Hf3S5Te in P31m, sheet, 1 layer; HSE06+BSE; E_B of the lowest-lying direct exciton: 0.634 eV; photon energy of the first optically allowed exciton resonance: 1.499 eV
ordered Si0.5Ge0.5(001) surface in P4_122, film thickness: 4.2 Å, termination: H; HSE06+BSE; E_B of the lowest-lying direct exciton: 0.862 eV; photon energy of the first optically allowed exciton resonance: 2.495 eV